DFT results

- Hf4ZrS6Se4 (P3m1), at 0.5 GPa: TPSSh calculated E_gap 1.11 eV
- Mo3Ge (Pm-3m): GGA-PBEsol electronic DOS in a window of about ±0.2 eV centered on the Fermi energy 0.906 states/eV per atom, avg. Fermi velocity vF 4.091 10⁵ m/s
- orthorhombic RuRhNiAg (Cmm2, #35): HSE (remark: doubtful: it includes the strain energy of another functional's geometry) formation energy from the elements 0.46 eV/atom
- rhombohedral SnZn₄SSe₄ (R3m, #160): r2SCAN+rVV10 atomic volume 19.5 A^3/atom
- triclinic Sc₂W₂BC₂ (P1, #1), +1.6% biaxial strain in the (001) plane: HSE03 electronic DOS in a window of about ±0.4 eV centered on the Fermi energy 0.360 states/eV per atom
- cubic CaAlBr₆ (Fm-3m, #225): rSCAN electronic DOS in a window of about ±0.2 eV centered on the Fermi energy 0.953 states/eV per atom
- trigonal Rh₃Zn₂As (P-3m1, #164), on the lattice of Rh3Zn2Sb: r²SCAN electronic DOS in a window of about ±0.2 eV centered on the Fermi energy 0.392 states/eV per atom
- orthorhombic Hf₄Fe₃Co (Pmmm, #47): PBEsol+SOC net magnetic moment μ 0.13 Bohr magnetons per atom
- orthorhombic MoRu₅ (Cmmm, #65): PET-OMat-S (machine-learned potential) atomic volume 14.1 A^3/atom
- MnAuLi (I4mm), spins up-up-down: N12 electronic DOS in a window of about ±0.4 eV centered on the Fermi energy 0.647 states/eV per atom, spin polarization ratio near the Fermi energy -12.56 %, maximum local spin moment 3.729 μ_B, energy difference ΔE with respect to the FM-initialised solution 72.85 meV per Mn atom
- tetragonal Pt₄Co₄Ge (I4/mmm, #139): SevenNet-0 (machine-learned potential) lowest ω_opt(Γ) (< 0 if imaginary) 55.41 1/cm
- tetragonal Tl₄CdHgSi₂Se₈ (P-42m, #111): r²SCAN reciprocal of the direction-averaged inverse hole effective mass 0.755 mₑ, median optical transition energy 4.622 eV
- hexagonal Y₃Pt₂Au₃ (P-62m, #189): SevenNet-0 (machine-learned potential) atomic volume 22.1 A^3/atom
- TiCoIrAl (P4222): PBEsol+SOC electronic DOS in a window of about ±0.4 eV centered on the Fermi energy 0.578 states/eV per atom, maximum local spin moment 0.936 μ_B, largest orbital moment magnitude on any atom 0.018 μ_B
- Pd8Te (I4/mmm), +2.25% uniaxial strain along [110]: r²SCAN electronic DOS in a window of about ±0.2 eV centered on the Fermi energy 0.981 states/eV per atom, elastic strain energy 0.421 meV/atom, axial stress under uniaxial loading (tensile positive) 0.605 GPa
- monoclinic CsHSb₂MoO₉ (P2₁/c, #14): mBEEF (remark: doubtful: it includes the strain energy of another functional's geometry) formation energy from the elements -1.73 eV/atom
- trigonal Ta₂PdNi₃Al₂ (P3m1, #156): r²SCAN theoretical density 10.35 g/cm³, mean distance to the closest neighbouring atom 2.461 angstrom, a-axis length 4.065 angstrom, cell length c 7.832 angstrom, ⟨dNN⟩ (Ta site, 14-fold coordination) 2.833 angstrom
- tetragonal Na₂ZnSnSe₄ (I-42m, #121): WC (remark: doubtful) me* 0.44 mₑ
- trigonal In₃GaN₃Sb (P3m1, #156): r2SCAN+rVV10 calculated E_gap 0.00 eV
- Zr3TaAl2C2 (P-3m1): r²SCAN (remark: doubtful: it includes the strain energy of another functional's geometry) formation energy from the elements -0.72 eV/atom
- orthorhombic PbO (Cmce, #64), on the lattice of SnO: r2SCAN+rVV10 reciprocal of the direction-averaged inverse hole effective mass 1.117 mₑ
- Sn3Si3C4Ge2 (P3m1), at 3 GPa: GGA-PBEsol electronic DOS in a window of about ±0.4 eV centered on the Fermi energy 0.140 states/eV per atom
- hexagonal Ni₂Ge (P-62m, #189), +1% biaxial strain in the (0001) plane: PET-OMat-S (machine-learned potential) elastic strain energy 1.153 meV/atom, average in-plane stress (tensile positive) 1.627 GPa
- cubic CaLu₂O₄ (Fd-3m, #227): r²SCAN B0 130 GPa